Calculated properties

DFT-HSE06 predicts that a Ta–Y defect pair (Ta$_\text{Hf}$–Y$_\text{Hf}$) in m-HfO$_2$ (charge -1, spin 1/2, about C1 symmetry, nucleus: Hf with 7 O at 2.06 to 2.25 Å, 3.43 Å from the atom with the most spin) (remark: hardly checked against measurements for such a metal; the isotropic part lacks core polarization) has an isotropic ¹⁷⁷Hf hyperfine coupling a of 10.8 MHz and an axial ¹⁷⁷Hf hyperfine coupling b (A∥ = a + 2b) of 0.29 MHz.